Task: estimate the r²SCAN+rVV10 result for an unsupported (101) nanosheet comprising 6 cationic layers of orthorhombic Pca21-Hf₀.₅Zr₀.₅O₂ (polarization along the c axis, alternating Hf/Zr layers, per 37 Å² surface cell: 3 adsorbed H₂O per side, 1 H⁺ moved from the positive to the negative side) (remark: not checked against measurements; sensitive to the arrangement of H; the k-mesh can miss a band edge).
Answer: electron affinity (EA) based on the bulk conduction band edge, on the face with positive polarisation charge 2.30 eV and E_vac − E_CBM(bulk) at the negative polar face 1.04 eV

Task: estimate the r²SCAN+rVV10 result for a free-standing (001) slab of monoclinic (P21/c) ZrO₂ with 6 cation layers (H₂O coverage of 3 per 27 Å² on each side) (remark: not checked against measurements; some molecules are loosely bound and turn easily; sensitive to the arrangement of H; the k-mesh can miss a band edge).
Answer: electron affinity (EA) from the bulk conduction band minimum, higher-vacuum-level face 2.95 eV and E_vac − E_CBM(bulk) at the face with the lower vacuum level 1.99 eV

Q: What does one-shot HSE06 on r²SCAN+rVV10 orbitals and geometries give for a freestanding (100)-oriented film of rocksalt MgO (Fm-3m, 12 cation layers thick) (unpassivated) (remark: not checked against measurements; the k-mesh can miss a band edge)?
A: The average bulk-based EA of the two surfaces is -0.38 eV.

Q: What does HSE06 on r²SCAN+rVV10 geometries give for an unsupported (011) nanosheet comprising 8 cationic layers of orthorhombic Pca21-HfO₂ (P ∥ c, F⁻(ads) on the P+ face and H⁺(ads) on the P− face, 1 of each per 37 Å² cell) (remark: not checked against measurements; sensitive to the arrangement of H; the k-mesh can miss a band edge)?
A: The electron affinity (EA) based on the bulk conduction band edge, on the face with positive polarisation charge is 3.40 eV and the E_vac − E_CBM(bulk) at the negative polar face is 0.66 eV.

Task: estimate the one-shot HSE06 on r²SCAN+rVV10 orbitals and geometries result for a free-standing SnO₂(100) thin film (rutile, P42/mnm, 6 cation layers) (2×1 cell, with 1 × (O replaced by 2 Cl) on each face per 30 Å² cell) (remark: not checked against measurements; a one-shot gap may be too wide; the k-mesh can miss a band edge).
Answer: average bulk-based EA of the two surfaces 6.72 eV

Q: What does HSE06 on r²SCAN+rVV10 geometries give for a free-standing slab model of the anatase (I41/amd) TiO₂ (001) surface containing 6 cation layers (bare slab subjected to a biaxial strain of -2%) (remark: not checked against measurements; the k-mesh can miss a band edge)?
A: The average bulk-based EA of the two surfaces is 4.22 eV.